DFT results

compound, space group, functional, remark, highest-frequency Γ mode without LO–TO splitting [cm^-1]
cubic Laves phase LuAl2, Fd-3m, DFT (r2SCAN), without LO-TO splitting, 430